Computed values

MACE-MPA-0 (machine-learned potential) predicts that Mn5Te4 (space group I4/m) has an elastic constant C44 of 30.37 GPa, a maximum zone-centre vibrational frequency of the computational cell of 202.1 cm-1 and a Poisson's ratio from the Hill-averaged bulk and shear moduli of 0.210.
DFT-r2SCAN predicts that Sb substituting for Bi (site 2 of 2) in LiIrBi2O6 (space group R3) (1 in 6) (remark: doubtful) has a substitution energy E_sub of -0.13 eV.
DFT-r2SCAN gives substitutional Au on the Mg site (Au_Mg) in ZrMg2O4 (space group I41/amd) (1 in 8) a total magnetic moment per cell of 1 Bohr magnetons and a largest single-site spin moment (m_max) of 0.525 Bohr magnetons.
BEEF-vdW gives Cu4ZnHgGe2Se6Te2 (space group Amm2) (remark: doubtful: it includes the strain energy of another functional's geometry) a mixing enthalpy with respect to Amm2 Cu2HgGeSe3Te and Amm2 Cu2ZnGeSe3Te of 10.46 meV atom⁻¹.
HSEsol predicts that NiScMg (space group P4/mmm) has a calculated band gap of 0.00 eV.
DFT-PBEsol predicts that Ag substituting for Ca in CaCuO2 (space group P4/mmm) (1 in 8) has a mean density of states in a window of roughly ±0.4 eV centred on EF of 0.333 states/eV per atom.
DFT-PBEsol gives substitutional O on the N site (O_N) in Ni2Mo3N (space group P4132) (1 in 4) (remark: doubtful: the average over energy may be far from the value at the Fermi level itself, and can even change the other way) a mean density of states in a window of roughly ±0.4 eV centred on EF of 0.608 states/eV per atom.
MS1 predicts that substitutional Ge on the As site (Ge_As) (site 1 of 2) in AgBa8As5 (space group I-4) (20% Ge) has a calculated widest DOS gap near the Fermi level EF of 0.438 eV and a calculated energy gap between occupied and unoccupied states of 0.000 eV.
SevenNet-0 (machine-learned potential) gives the (10-10) surface of Zn3S2Se (space group P31m) (5.8 Å film) a surface energy per unit area of 0.36 J/m².
HISS predicts that the MnCd4S4Se (100) surface (space group I-4) (4.6 Å film) has a net spin moment of 0.50 μ_B/atom.
DFT-HSE06 gives a neutral S interstitial in TaNb4Se2S2 (space group C2/m) (27-atom cell, from the pure elements) (remark: doubtful: it includes the strain energy of another functional's geometry) a formation energy E_f of 2.96 eV.
PBEsol+DMFT predicts that Ti4SnTe8 (space group I-4m2) has a highest long-lived on-site d-electron moment in the paramagnetic (PM) phase of 0.535 Bohr magnetons and a maximum equal-time d-shell moment of 1.661 Bohr magnetons.
TASK predicts that the InScSe2 (11-20) surface (space group R-3m) (3.9 Å film) has an ionisation energy of 5.79 eV.
DFT-HSE06 predicts that the (010) surface of In5Cl3I2 (space group C2/m) (9.5 Å film) has a surface energy per unit area of 0.06 J/m².
MACE-MPA-0 (machine-learned potential) gives Mo5WIr4Ni2 (space group Cm) an aggregate shear-wave velocity VS of 2.521 km s⁻¹ and a θD from elastic constants of 347.5 K.
DFT-PBEsol predicts that SnAg4 (space group I4/m) has a bulk elastic modulus of 105 GPa.